Calculations on the (0 0 1) surface plane of monoclinic silver palladium oxide AgPd₇O₁₂ (P2/m) with the study of a molecule's splitting in DFT (RPBE, on a path from the gas that only a learned potential relaxed) (remark: on the first side of (001)) yield a barrier to splitting gaseous H2O in RPBE of 0.00 eV.